splitting of chemisorbed OSiO into adsorbed SiO and an oxygen adatom on Si-terminated MoSi$_{2}$(112) with the tetragonal structure was studied in rev-vdW-DF2, where its O-Si separation at the saddle point for the dissociating bond equals 2.25 Å, its ν$_{imag}$ of the transition state (magnitude, slab frozen) equals 75 1/cm, its Bader charge on the adsorbate in the transition state (net) equals -2.05 e and its ZPE correction to the forward barrier equals -0.05 eV. Within rev-vdW-DF2, the surface reaction SiI$_{2}$OC(CH$_{3}$)(CHC(CH$_{3}$)(O))(ads) → acac(ads) + SiI$_{2}$(ads) on NiSi$_{2}$(111) with Si termination (acac: acetylacetonate) (remark: a reactant or product has no intact minimum; further bonds break past the saddle) is found to have an O-Si separation at the saddle point for the dissociating bond of 2.17 Å, a ν$_{imag}$ of the transition state (magnitude, slab frozen) of 82 1/cm, a Bader charge on the adsorbate in the transition state (net) of -1.23 e and a ZPE correction to the forward barrier of -0.07 eV. the conversion of the SiCl$_{3}$OC(CH$_{3}$)(CHC(CH$_{3}$)(O)) adsorbate to acetylacetonate and SiCl$_{3}$ adspecies at the Si-terminated (011) face of IrSi (Miller indices for a unit cell with b < a < c) (acac: acetylacetonate) was studied in rev-vdW-DF2, where its O-Si separation at the saddle point for the dissociating bond equals 1.78 Å, its ν$_{imag}$ of the transition state (magnitude, slab frozen) equals 109 1/cm, its Bader charge on the adsorbate in the transition state (net) equals -0.84 e and its ZPE correction to the forward barrier equals -0.09 eV. the reaction SiOC(CH3)(CHC(CH3)(O))* → acac* + Si* on Ru(10-11) (acac: acetylacetonate) was studied in rev-vdW-DF2, where its O-Si separation at the saddle point for the dissociating bond equals 2.37 Å, its ν$_{imag}$ of the transition state (magnitude, slab frozen) equals 106 1/cm, its Bader charge on the adsorbate in the transition state (net) equals -0.31 e and its ZPE correction to the forward barrier equals -0.02 eV.